Simulation summary

| Crystal | Space group | Case | Functional | Remark | Result |
|---|---|---|---|---|---|
| AlZr4C3 | P63/mmc, hexagonal | - | PBEsol | - | volume 14.9 Å³/atom |
| Bi2Hf | Pnnm, orthorhombic | - | r²SCAN+rVV10 | - | ΔHf -0.20 eV atom⁻¹ |
| Be8AuGe7As16 | I-4, tetragonal | (1 0 0) face | r²SCAN | - | surface formation energy 0.88 J/m^2 |
| MoNaN2 | Pbca, orthorhombic | - | r²SCAN | the magnetic order is undecided | maximum local magnetic moment 0.30 μ_B; saturation magnetisation μ_0M_s 0.00 T; magnitude of the spin polarization at the Fermi level 0.00 %; E(lowest non-FM order) − E(FM) -2 meV per magnetic atom |